First-principles data

PBEsol predicts that Ba2HfS2Te2 in I4/mmm, tetragonal has a Hill-averaged shear modulus G_H of 25.73 GPa, a polycrystalline Young's modulus (Hill) of 66.09 GPa, an elastic stiffness constant C11 of 119.3 GPa, an elastic stiffness constant C12 of 38.66 GPa, an elastic stiffness constant C13 of 17.81 GPa and an elastic stiffness constant C33 of 84.44 GPa.
PBEsol predicts that ordered Sn0.5Si0.5O2 in I-4, tetragonal (+4.5% biaxial strain in the (001) plane) has a strain energy per atom of 5.161 meV atom⁻¹ and a mean in-plane stress σ_∥ (positive = tensile) of 1.240 GPa.
SevenNet-l3i5 (machine-learned potential) predicts that the erbium bismuth nitride Er2BiN2 in I4/mmm, tetragonal has a volume of 18.1 Å³ per atom.
HSEsol gives SnSi9 in R3m a volume of 21.1 Å³ per atom.
AM05 gives the cesium tin gallium fluoride CsSnGaF6 in P1, triclinic (-3.6% uniaxial strain along [001]) a strain energy per atom of 1.861 meV atom⁻¹ and a uniaxial normal stress (compression negative) of -0.501 GPa.
PBEsol gives the barium gold oxide BaAuO2 in C2/m, monoclinic a volume of 17.6 Å³ per atom.
MACE-MPA-0 (machine-learned potential) predicts that AgCuMgSnTe4 in I-4, tetragonal (-2% uniaxial strain along [001]) has a lowest optical-branch frequency at the BZ center (negative for an imaginary mode) of 38.30 cm^-1.
PBEsol gives CrB-type YSi in Cmcm (remark: without LO-TO splitting) a highest optical phonon frequency at Γ of 349 cm^-1.
HSE06 predicts that HfIn2Al in I-4m2 has a volume of 20.5 Å³ per atom.
In experiments on GaP (F-43m), the thermal conductivity is 110 W/(m K) (298 K, undoped). In experiments on unstrained GaP (zincblende, F-43m), the thermal conductivity is 77 W/(m K) (298 K). r2SCAN predicts that wurtzite GaP in P63mc, hexagonal (+3% biaxial strain in the (11-20) plane) has a lowest optical-branch frequency at the BZ center (negative for an imaginary mode) of 85.48 cm^-1, a directionally averaged lattice thermal conductivity κ_L at room temperature of 68.17 W/(m K), a basal-plane (⊥ c) lattice thermal conductivity at room temperature of 71.83 W/(m K) and a Tr(κ_L)/3 at room temperature with zero isotopic mass variance of 72.32 W/(m K).
LDA predicts that ordered HgGa0.5Al0.5 in C2/m, monoclinic has an E_form of -0.13 eV atom⁻¹.
r²SCAN+rVV10 predicts that the Co-Pt-Ni compound Co4PtNi in P6/mmm, hexagonal has a net magnetic moment μ of 1.52 μB/atom.
PBEsol gives the cesium rubidium lithium chloride CsRbLi4Cl6 in C2/m, monoclinic a volume of 23.1 Å³ per atom.
PET-MAD-S 1.6 (machine-learned potential) predicts that KMgAsCl6 in P312, trigonal (remark: without LO-TO splitting) has a highest optical phonon frequency at Γ of 315 cm^-1.
PBEsol gives Na2YSbTe4 in P2/m, monoclinic (on the lattice of Na2LaSbTe4) (remark: without LO-TO splitting) a highest optical phonon frequency at Γ of 170 cm^-1.
PBEsol+D3(BJ) predicts that the cesium strontium magnesium sulfide Cs2SrMg2S4 in C2/m, monoclinic (-0.8% biaxial strain in the (001) plane) has a strain energy per atom of 0.785 meV atom⁻¹ and a mean in-plane stress σ_∥ (positive = tensile) of -0.582 GPa.
In the lab, unstrained KTaO3 (cubic perovskite, Pm-3m) shows a highest zone-centre phonon of 838 cm⁻¹ (295 K, infrared reflectance). r2SCAN gives perovskite KTaO3 (-1.5% biaxial strain in the (110) plane) (remark: without LO-TO splitting) a highest optical phonon frequency at Γ of 589 cm^-1.
PBEsol predicts that Ba4Pd2CuAuP4 in Imm2, orthorhombic has a volume of 23.6 Å³ per atom.
HSE06 gives the niobium phosphide NbP2 in C2/m, monoclinic (+2.4% uniaxial strain along [010]) a volume of 15.9 Å³ per atom.
MACE-MPA-0+D3(BJ) (machine-learned potential) predicts that ordered K1.5Rb0.5GeAs2 in Cm, monoclinic (+1% uniaxial strain along [100]) has a strain energy per atom of 0.308 meV atom⁻¹ and a uniaxial normal stress (compression negative) of 0.322 GPa.
PBEsol gives the sodium thallium sulfide NaTlS3 in Cm, monoclinic a volume of 24.7 Å³ per atom.
HSE06 gives the Ca-Pt-Zn compound Ca2Pt3Zn in R-3m, rhombohedral an electronic density of states near the Fermi level (within about 0.2 eV) of 0.265 states/eV per atom, a Hill-averaged shear modulus G_H of 52.48 GPa, a polycrystalline Young's modulus (Hill) of 136.9 GPa, an elastic stiffness constant C11 of 212.8 GPa, an elastic stiffness constant C12 of 71.81 GPa and an elastic stiffness constant C13 of 70.93 GPa.
r2SCAN gives ordered Ba0.5Sr0.5LaF5 in C2, monoclinic (remark: doubtful) a hole effective mass m_h* harmonically averaged over directions of 2.788 m₀.
PBEsol predicts that Cd7Se3Te4 in R3m, rhombohedral has an E_form of -0.44 eV atom⁻¹.
PBEsol+DMFT gives Sn4TiS4Se6 in P3m1, trigonal (+0.75% biaxial strain in the (0001) plane) a largest paramagnetic-state d-shell local moment at long times of 0.000 Bohr magnetons and a max. d-shell μ_inst of 1.423 Bohr magnetons.
PET-MAD-S 1.6 (machine-learned potential) predicts that ordered Ba0.75Sr0.25S0.25Se0.75 in Pmmm, orthorhombic has a bulk modulus B of 42 GPa.
r2SCAN predicts that BaAgSi2P3 in P21/m, monoclinic has an electron effective mass of 0.45 m₀.
PBEsol predicts that ordered Ge0.5Si0.5MoSb in P-4m2, tetragonal has an E_form of -0.11 eV atom⁻¹.
PET-OMat-S (machine-learned potential) gives the lithium strontium selenide Li2SrSe2 in P-3m1, trigonal (remark: without LO-TO splitting) a highest optical phonon frequency at Γ of 344 cm^-1.
HSE06 gives GeRu2O6 in P-31m, trigonal an electronic density of states near the Fermi level (within about 0.2 eV) of 0.196 states/eV per atom, a spin polarisation in the vicinity of the Fermi level of -100 % and a largest on-site spin moment of 1.319 Bohr magnetons.
r2SCAN predicts that BaCaOSe in P63mc, hexagonal (remark: doubtful) has a hole effective mass m_h* harmonically averaged over directions of 1.593 m₀.
HSE06 gives ordered Mg1.5Hg0.5MnSe3 in P3m1, trigonal (remark: not the ground state; without LO-TO splitting) a highest optical phonon frequency at Γ of 317 cm^-1.